NaTl-type LiZn(111), 3.6 Å thick film by r2SCAN -> density of states within about 0.2 eV of the Fermi level 0.484 states/eV per atom
chalcopyrite BeSnP₂ by r2SCAN+D3(BJ) -> bulk modulus 82 GPa
LiAlH₄ in Cmm2, neutral V(H) center (site 1 of 2), biaxially strained by +0.75% in the (110) plane, cell of 48 atoms by vdW-DF -> computed widest gap near the Fermi level 3.500 eV, computed gap between filled and empty levels 0.458 eV
Ga₂PAs in R3m, neutral Pᵢ center, 32-atom supercell by PBEsol -> largest shift of a host atom 0.921 Å
HfZr3Se8 in P-3m1 by PBE+D3(BJ) -> volume 24.3 Å³/atom
Y₂InGaO₆ in R3 by MACE-MPA-0+D3(BJ) (machine-learned potential) -> energy of formation -2.78 eV/atom
AlGa3As4 in Pm-3m, Hg substituting for Al, 1 in 4 by PBE -> density of states within about 0.4 eV of the Fermi level 0.493 states/eV per atom
HfZrS₂TeSe, 2D sheet by HSE06 -> ionization energy 5.71 eV
Ni2SeS in P-6m2, (11-20) surface, 5.4 Å film by PBE -> mean distance to the nearest neighbour 2.286 Å, distance between the film's outermost nuclei 3.720 Å, shortest distance between two atoms 2.250 Å
PbVO₃ in P4mm, H(O) center (1-fold site), substituted fraction x = 1/18 by r2SCAN -> net spin moment of the cell 1 μB, largest spin moment on one atom 1.749 μB
Co₂B(101) in I4/mcm, 4.8 Å thick film by PBEsol -> density of states within about 0.2 eV of the Fermi level 1.231 states/eV per atom, spin polarisation near the Fermi level -67.78 %, largest spin moment on one atom 1.137 μB
Al₂CoCu(110) in P4/mmm, 8.0 Å thick film by PBE -> density of states within about 0.2 eV of the Fermi level 0.554 states/eV per atom
Ge₂SiH, 2D sheet, F substitution at the outermost H sites by HSE06 -> computed band gap 1.40 eV
Y₄ScInN₆ in Cm by PET-OMAD-S+D3(BJ) (machine-learned potential) -> bulk modulus 172 GPa
SiSn in Cm, neutral Oᵢ center, 30-atom supercell by LAK -> density of states within about 0.4 eV of the Fermi level 0.060 states/eV per atom
Sn₂GeSTe₂(112̄0) in P3m1, 8.4 Å thick film by HSE06 -> ionization energy 4.87 eV